Calculated properties

[HSE06] rock-salt RbCl (Fm-3m), (001) surface, 13.1 Å film: ionisation energy = 6.94 eV
[HSE06] (11-20)-oriented Cd2AsBr surface (P3m1), 4.4 Å thick layer: ionisation energy = 5.96 eV
[HSE06@PBE] (100)-oriented GeSiO4 surface (Cmmm), 12.3 Å thick layer: ionisation energy = 9.45 eV
[PBEsol+D3(BJ)] (111)-oriented fluorite cadmium(II) fluoride surface, 15.9 Å thick layer: ionisation energy = 8.31 eV; vs experiment: CdF2 (Fm-3m): ionisation energy 11.7 eV (photoemission threshold, UPS)
[HSEsol] stishovite (silicon dioxide), (100)-oriented surface, 4.2 Å thick layer: ionisation energy = 10.26 eV; vs experiment: SiO2 (amorphous): ionisation energy 9.4 eV
[PBE+D3(BJ)] In2TeSe (R3m), two-dimensional structure, 1-layer (remark: doubtful): ionisation energy = 5.30 eV
[BLYP] In4Br3Cl, two-dimensional structure (remark: doubtful): ionisation energy = 4.88 eV
[PBE+D3] InSe (R3m), sheet, 2 layers: ionisation energy = 5.63 eV
[PBEsol] GeSi2 (C2/m), (110) surface, 11.1 Å film, hydrogen-capped: ionisation energy = 4.75 eV
[vdW-DF-cx] (11-20)-oriented AlGa4P5 surface (R3m), 5.8 Å thick layer: ionisation energy = 5.34 eV
[PBEsol] (010)-oriented M'-yttrium tantalate surface (P2/c), 10.8 Å thick layer: ionisation energy = 7.62 eV
[PBEsol] (11-20)-oriented AlGaIn2N4 surface (R3m), 5.0 Å thick layer: ionisation energy = 5.06 eV
[r2SCAN] (010)-oriented Al6P2As3Sb surface (Cm), 18.2 Å thick layer: ionisation energy = 5.35 eV
[PBEsol] (11-20)-oriented SnNi2Sc2Te surface (R3m), 4.3 Å thick layer: ionisation energy = 3.82 eV
[PBE] (11-20)-oriented ZrSiC2 surface (P63mc), 8.2 Å thick layer: ionisation energy = 3.65 eV
[PBEsol] (110)-oriented zinc-blende SiGe surface, H-terminated 9.9 Å slab: ionisation energy = 4.51 eV
[r2SCAN] Pb2SSe (Pmn21), (100) surface, 8.6 Å film: ionisation energy = 4.67 eV
[PBEsol] (100)-oriented Hf2SrBaO6 surface (I-42m), 11.6 Å thick layer: ionisation energy = 5.86 eV
[PBE] (100)-oriented GaInAsSb surface (Pmm2), 10.9 Å thick layer: ionisation energy = 4.54 eV
[HSE06] Sn3HfS6Se2, two-dimensional structure: ionisation energy = 6.85 eV
[PBEsol] (11-20)-oriented SnGe surface (P63mc), H-terminated 4.3 Å slab: ionisation energy = 5.32 eV
[PBE] (11-20)-oriented Al2CS surface (P3m1), 5.2 Å thick layer: ionisation energy = 4.53 eV
[PBE] SrI2 (strontium iodide) (Pnma), (001)-oriented surface, 4.3 Å thick layer: ionisation energy = 6.38 eV
[PBE+D3(BJ)] WSTe (R3m), two-dimensional structure, 2 layers thick (remark: doubtful): ionisation energy = 5.72 eV